First-principles data

[RPBE//rev-vdW-DF2] NiCl2 on the Ni/Si-terminated NiSi(010) surface (b < a < c setting) (remark: the same calculation in rev-vdW-DF2 missed its lab check; some starts fell apart, so it may be short-lived): Ead (negative = bound) = -2.68 eV, energy of formation from Ni(s), HCl(g) and H2(g) = -1.72 eV